Computed values

At the MACE-MPA-0 (machine-learned potential) level, RbAgO2 (Cmcm) shows a bulk modulus of 34 GPa.
At the DFT-PBEsol level, an indium atom occupying a nickel lattice site in ZrNi2Si2 (I4/mmm) (1 in 10) shows a substitution energy of 2.81 eV.
At the DFT-r2SCAN level, the neutral silver vacancy in Sc4AuAg2In (R-3m) (32-atom cell) shows a mean outward shift of the defect site's first shell of neighbours of -0.038 Å and a largest shift of a host atom of 0.123 Å.
According to HISS, the (010) surface of BaAu2SnS4 (I222) (7.7 Å film) has a calculated band gap of 3.29 eV.
According to DFT-PBEsol, a copper atom occupying a zinc lattice site in Sr3ZnPtO6 (R-3c) (1 in 4) has a net spin moment of the cell of 1 μB and a largest spin moment on one atom of 0.548 μB.
At the r2SCAN+rVV10 level, ScNiZnAl (Imm2) shows a volume of 14.5 Å³ per atom.
According to DFT-HSE06, a MgZn4Se4Te(100) slab (Imm2) (8.2 Å film) has a mean distance to the nearest neighbour of 2.455 Å, a distance between the film's outermost nuclei of 7.073 Å and a shortest distance between two atoms of 2.406 Å.
According to DFT-HSE06, a CaZn3Ge2(110) slab (C2/m) (7.8 Å film) has a work function of 3.13 eV.